Computed values

Zr4In2BO (P-3m1), at 4 GPa / DFT (PBEsol) / lattice parameter along the a axis 3.355 Å / unit-cell parameter c 14.43 Å / volumetric mass density 7.335 g cm⁻³ / ⟨dNN⟩ 2.478 Å / shortest In nearest-neighbour distance 3.047 Å / longest In bond length in the first coordination shell 3.355 Å
RbLiTa2O6 (Amm2), -3% (001) biaxial strain, out-of-plane dimension fixed / revPBE / reciprocal of the direction-averaged inverse hole effective mass 1.661 m_0 / E_strain 30.74 meV per atom / mean biaxial stress (tension positive) -13.27 GPa
BiInSb2Te6 (Cm), under uniaxial strain of +2% in the [010] direction, other dimensions fixed / PBE+D3(BJ) / ⟨dNN⟩ 3.012 Å / shortest Sb nearest-neighbour distance 2.945 Å / longest Sb bond length in the first coordination shell 3.252 Å
Al4As3Sb (Pmm2), (100) biaxial strain, ε = -0.8% / DFT (PBEsol) / atomic volume 24.1 Å^3/atom
Sc2InGaO6 (P-3m1), -1.5% [11-20] uniaxial strain / DFT (PBE) / atomic volume 12.6 Å^3/atom
Zr4AlN3 (P63/mmc), at 2.5 GPa / DFT (PBEsol) / relative volume variation -1.261 %
FeAsO4 (Cmcm) / PET-OMat-S (machine-learned potential) (remark: without LO-TO splitting) / top zone-centre optical mode 845 cm-1
CoNiCu2 (P3m1), (0001) biaxial strain, ε = -0.8% / DFT (PBEsol) / lattice strain perpendicular to the (0001) planes 0.506 %